LaNi$_{4}$In$_{6}$ (I-42m) | r2SCAN | density: 8.20 g/cc | E$_{hull}$ (compound itself excluded from the hull): 2 meV/atom | cohesive energy per atom: 3.70 eV atom⁻¹ | DOS at the Fermi level: 0.32 per eV per atom
SrMg$_{2}$Cu$_{2}$ (C2/m) | r2SCAN | density: 3.80 g/cc | E$_{hull}$ (compound itself excluded from the hull): 48 meV/atom | cohesive energy per atom: 2.67 eV atom⁻¹ | DOS at the Fermi level: 0.47 per eV per atom
Fe$_{64}$Si$_{63}$Sb (Pm-3m), nonmagnetic calculation | r2SCAN | density: 6.94 g/cc | cohesive energy per atom: 4.89 eV atom⁻¹ | DOS at the Fermi level: 0.22 per eV per atom
YAgSb$_{2}$ (P4/nmm) | r2SCAN | density: 7.43 g/cc | E$_{hull}$ (compound itself excluded from the hull): -5 meV/atom | cohesive energy per atom: 3.72 eV atom⁻¹ | DOS at the Fermi level: 0.27 per eV per atom